Formula, Symmetry, System, Method, Remark, Result
InAl7N8, "Cm, no. 8", "Mo(In) center, atomically ordered alloy, each species in equilibrium with its pure elemental phase", HSE06, a hybrid suits this metal reservoir poorly; not checked against measurements, midgap formation energy 0.35 eV; ground-state defect charge for EF − EV = Eg/2 1 e; formation energy at the VBM for charge state +3 -4.60 eV; formation energy at the VBM for charge state +2 -3.59 eV; formation energy at the VBM for charge state +1 -1.93 eV; formation energy at the VBM for charge state 0 1.72 eV
"near-interface V_O, SiO2 on Si-strained Si0.75Ge0.25(001)", -, "d = 1.8 Å from interface 1 into a-SiO2, local coordination 2 × Si", TASK, one site in one model; shallow levels aren't counted, defect charge q stable over the whole Si0.75Ge0.25 bandgap 0.00 e
glassy Ga2O3, -, "Ga atom (bonded to 5 O at 1.84 to 2.28 Å), defect-free, melt-quenched sample 1", LAK on r²SCAN geometries, "such values missed their lab check; a learned potential made the glass; the sign means little, as η is near 1", C_Q(⁷¹Ga) -21.6 MHz
N interstitial at the coincidence-lattice interface between Si-terminated CoSi2(111) and Ti(0001), -, "one impurity atom per 0.86 nm², near-coincidence match of 7:12 surface cells, in-plane rotation 10.9°, misfit accommodated by straining the titanium -2.2% and -2.2%", r2SCAN, "not checked against measurements; an idealized interface, with no sites tried inside the Ti; the partner has distorted; the fracture surfaces are metastable; the host has moments that may be an artifact; the interface was relaxed in a higher electronic state; the conductor would break within itself first", free-surface segregation energy from an interstitial site in bulk CoSi2 (negative if bound) (solute on the Ti fracture surface) -5.34 eV
a 4-layer stack of WS2 in AbA CaC AcA CbC stacking, -, "sites lettered from the bottom, anions in capitals", rev-vdW-DF2, not checked against measurements, distance between neighboring atomic planes at the interface of layers 1 and 2 from the bottom 3.052 Å; distance between neighboring atomic planes at the interface of layers 2 and 3 from the bottom 3.055 Å; distance between neighboring atomic planes at the interface of layers 3 and 4 from the bottom 3.052 Å
α-Al2O3, R-3c, "Si on Al's site, charge -1", PBEsol (partly with r²SCAN force constants) + T-matrix, "not checked against measurements; the defect's scattering is probably a little low; a weak resonance can come from the cell's size; rough, as a distortion around the defect is nearly unstable", phonon frequency at the scattering resonance 2.3 THz
clean (0001) surface of ruthenium, -, "reaction Hf(OtBu)4 → Hf(OtBu)3* + OtBu* (Hf(OtBu)4 = tetrakis(tert-butoxo)hafnium) at a full inhibitor layer of acetylacetone (enol) (bound by Hacac → C5H7O2* + ½ H2; 2.5 per nm²), 1.57 nm² surface unit cell", rev-vdW-DF2//r²SCAN+rVV10, "not checked against measurements; an unconfirmed saddle; the inhibitors move aside, over an unknown barrier", "transition-state energy relative to the separated reactants 1.66 eV; ΔE‡ (from the adsorbed state) 2.65 eV; TS energy on the inhibited surface relative to that on the uninhibited surface, each at its best site 3.32 eV"
wurtzite GaN with 16.7% La on the cation sublattice, -, "(0001)-oriented film at -3% biaxial strain, single Ga40La8N48 special quasirandom structure", r²SCAN+rVV10, this method missed its lab check, "ordinary component of the high-frequency dielectric tensor, E ⊥ c 6.07; high-frequency relative permittivity ε∞ along c 6.41"
"indium zinc oxide (amorphous, 2 In per 1 Zn)", -, "In atom (bonded to 5 O at 2.07 to 2.31 Å), defect-free, melt-quenched sample 1", LAK on r²SCAN geometries, "such values missed their lab check, which had only other elements; a learned potential made the glass", ¹¹⁵In C_Q 373 MHz
cyclo[CH2CH2CH2CH2CHCH] adsorbed on Si-terminated C49-TiSi2(021) (axes a < c < b), -, -, rev-vdW-DF2, -, smallest bond length between C of the adsorbate and Si of the surface 1.94 Å; longest C–C bond in the adsorbed species 1.56 Å
subsurface interstitial O under the Si-terminated NbSi2(10-12) surface, -, "1.0 O atoms/nm², most stable site up to 2.15 Å deep", RPBE on rescaled rev-vdW-DF2 geometries, the same calculation in rev-vdW-DF2 missed its lab check on pure metals, "absorption energy (O referenced to gas-phase H2O − H2, negative = exothermic) 1.09 eV; energy relative to the O adatom 2.17 eV"
reaction MoH2(cyclo[CCHCHCHCH])(Cp)* → MoH2(Cp)* + cyclo[CCHCHCHCH]* on Si-terminated Mo3Si(110), -, -, harmonic transition-state theory on r²SCAN+rVV10//rev-vdW-DF2, the same calculation in rev-vdW-DF2 missed its lab check on barriers, "200 °C forward rate constant, log10(k/s⁻¹) 4.6; 300 °C forward rate constant, log10(k/s⁻¹) 6.2; 400 °C forward rate constant, log10(k/s⁻¹) 7.3; 300 °C reverse rate constant per site at unit coverages, log10(k/s⁻¹) 5.2"
polar orthorhombic (Pca21) HfO2 with V on 3.12% of the cation sites and N on 1.56% of the anion sites, -, "stress-free, one quasi-random Hf31VO63N cell, uniform polarization reversal with oxygen crossing the cation planes, through Pbcm", PBEsol, not checked against measurements, "energy barrier for polarization reversal 161.6 meV per formula unit; energy of the switched state referenced to the as-built state, dopants staying on the same sites 0.1 meV per formula unit; ferroelectric polarization Ps along c, half of the total reversal 2P_s 69.4 μC cm⁻²"
amorphous oxide with a metal composition of In:Ga:Zn = 2:2:1, -, "In atom (bonded to 5 O; to 4 O without the defect; 3.76 Å from the defect) at interstitial H (charge -1; as H on metal; nearest metals Zn at 1.6 Å, In at 2.1 Å, Ga at 2.7 Å, In at 2.8 Å and In at 3.3 Å)", LAK on r²SCAN geometries, "such values missed their lab check, which had only other elements; a learned potential made the glass; usually not the lowest form at this charge; includes a lasting rearrangement of the glass", ¹¹⁵In C_Q 188 MHz
m-HfO2, -, "(Al(Hf) + v(O)) complex, charge +1, on the O site with 3 Hf at 2.04 to 2.14 Å, atom: Hf with 6 O at 2.02 to 2.20 Å, 2.3 Å from the defect", r2SCAN, -, ground-state Bader charge of Hf 2.59 e; Hf Bader charge variation ΔQ with respect to the perfect lattice -0.06 e
amorphous SiO2 with 4.1 OH/nm², -, "reaction [C5H9O2]* + Ru(EtCp)2 → EtCp* + [C5H9O2]Ru(EtCp) (Ru(EtCp)2 = bis(ethylcyclopentadienyl)ruthenium) at a full inhibitor layer of pivalic acid (bound by tBuCOOH + OH* → C5H9O2* + H2O; 2.8 per nm²), 1.45 nm² supercell, gas pressure 10 Pa", transition-state theory on ωB97M-V//r²SCAN+rVV10, "not checked against measurements; from a constrained structure, not a true saddle; one patch of a glass that a learned potential made; the slab has a lower form; with estimated vibrations", base-10 logarithm of the unimolecular rate constant from the adsorbed state in s⁻¹ at 250 °C -35.5
Si–C bond hydrolysis of the low-k SiCOH model cluster SiF3-CH3 in liquid water, -, "neat H₂O, associative path, 4 added explicit H₂O", ωB97M-V/SMD//B3LYP-D4, this method missed its lab check, "ΔG of the reactant complex vs. separated reactants (25 °C) 28.2 kJ mol⁻¹; free energy of the Si–O bond-forming transition state TS1 relative to the isolated reactants at 25 °C 41.2 kJ mol⁻¹; Gibbs free energy at 25 °C of adduct intermediate Int1 referenced to the infinitely separated reactants 32.0 kJ mol⁻¹; Gibbs free energy change from the isolated reactants to the second transition state (hydrogen transfer) at 25 °C 36.7 kJ mol⁻¹; Gibbs free energy of the second intermediate (adduct) relative to the separated reactants at 25 °C 35.7 kJ mol⁻¹; Gibbs energy of the third transition state relative to the separated reactants (Si-C breaks and H transfer, 25 °C) 152.1 kJ/mol"
interstitial O in amorphous Ga-Zn oxide (Ga:Zn = 1:1), -, "at a site where it rests at charge 0 as a peroxide ion, with O bonded to Zn at 2.02 Å, Ga at 2.04 Å, Zn at 2.25 Å, and O bonded to Zn at 1.99 Å, Zn at 2.02 Å", HISS, "a learned potential made the glass; not checked against measurements, and a related check on crystals missed; one site in one model", Ec − ε(0/2-) 1.88 eV; ε(0/2-) − Ev 2.21 eV
YSn2, "Cmcm, no. 63", "crystal structure from r2SCAN, cell edges c, a, b in order of increasing length", PBEsol, -, Sharvin conductance per unit area through the (111) plane 0.493 ×10¹⁵ S/m²
initially bare GaN(10-10) surface at HCl coverage of 6.1 nm⁻², -, "removal of one surface atom as GaCl3(g), surface unit cell of 0.99 nm²", r²SCAN+rVV10, not checked against measurements; an upper bound, "removal energy at the easiest site found, with any ligands taken from the surface 6.15 eV"
amorphous InGaZnO4 with a low mass density of 5.24 g cm⁻³, -, "O atom (bonded to 2 In and 2 Zn; 3.10 Å from the defect) at interstitial H (charge -1; as H on metal; nearest metals In at 1.8 Å, In at 1.9 Å, Zn at 2.8 Å, Zn at 3.0 Å and Zn at 3.3 Å)", LAK on r²SCAN geometries, such values missed their lab check; a learned potential made the glass; usually not the lowest form at this charge; includes a lasting rearrangement of the glass, ¹⁷O quadrupolar coupling constant C_Q -3.00 MHz
W interstitial in a-TaC, -, "optimized from starting points in the largest free-volume pockets, avg. over sites", PBEsol on r²SCAN geometries, the same calculation in r2SCAN missed its lab check; a learned potential made the glass; a lower path may be missing; the glass settled further at some sites; single hops understate the barrier to diffusion, "activation energy of the lowest-barrier elementary jump 2.14 eV; solution energy at the saddle point of the lowest-barrier hop, relative to bulk W 1.44 eV"
gas-phase dissociative electron attachment e⁻ + PH2(iPr) → PH2 + iPr⁻, -, -, CCSD(T)//ωB97X-D3(BJ), not checked against measurements, 0 K thermochemical limit for the reaction 3.07 eV
an isolated pair of neutral Se and Te atoms, -, lowest electronic state found, scalar-relativistic r²SCAN, -, HOMO energy at 0.3 Å -3.60 eV; HOMO energy at 0.35 Å -1.70 eV; HOMO energy at 0.4 Å -1.06 eV; HOMO energy at 0.45 Å -3.65 eV; HOMO energy at 0.5 Å -3.35 eV; HOMO energy at 0.6 Å -3.34 eV